First-principles data

Calculations on a struck Sb lattice atom in Sb2 Te3 (tetradymite-type (R-3m), 6-fold Te coordination of the PKA, 140 atoms, 0 K, r2SCAN+rVV10 lattice constants, PKA direction [-0.84 1 -0.16 -0.28] in four-index hexagonal notation, 14° from the nearest PKA→neighbour bond vector, passing 0.8 Å from the Te atom 3.1 Å along its path) with r2SCAN molecular dynamics yield a peak kinetic energy of any non-PKA atom (6.91 eV recoil) of 3.6 eV, a peak kinetic energy of any non-PKA atom (9.95 eV recoil) of 5.6 eV, a peak kinetic energy of any non-PKA atom (10.9 eV recoil) of 6.2 eV and a peak kinetic energy of any non-PKA atom (11.9 eV recoil) of 6.9 eV.

With r2SCAN molecular dynamics, we obtain for a recoiling O atom in MgO (Fm-3m) (bonded to 6 Mg, 184-atom cell at 0 K, kicked along [0.63 1 -0.58], 40° from pointing at a bonded neighbour, on a line that passes 0.9 Å from the Mg atom 3.5 Å ahead) a peak kinetic energy of any non-PKA atom (11.9 eV recoil) of 1.1 eV, a peak kinetic energy of any non-PKA atom (14.3 eV recoil) of 1.3 eV, a peak kinetic energy of any non-PKA atom (17.2 eV recoil) of 1.6 eV, a peak kinetic energy of any non-PKA atom (20.6 eV recoil) of 1.9 eV, a peak kinetic energy of any non-PKA atom (24.8 eV recoil) of 4.1 eV and a peak kinetic energy of any non-PKA atom (29.7 eV recoil) of 8.7 eV.

With r2SCAN molecular dynamics, we obtain for a struck S lattice atom in S2 W1 (2H, bonded to 3 W, 150 atoms at 0 K, r2SCAN+rVV10 lattice, kick [-0.11 -0.89 1 -0.55], 104° off bond, 1.1 Å impact parameter with the S atom 4.7 Å ahead) a peak kinetic energy of any non-PKA atom (6.91 eV recoil) of 1.2 eV, a peak kinetic energy of any non-PKA atom (8.29 eV recoil) of 1.3 eV, a peak kinetic energy of any non-PKA atom (9.95 eV recoil) of 0.7 eV, a peak kinetic energy of any non-PKA atom (11.9 eV recoil) of 1.0 eV, a peak kinetic energy of any non-PKA atom (14.3 eV recoil) of 0.8 eV and a peak kinetic energy of any non-PKA atom (15.7 eV recoil) of 2.1 eV.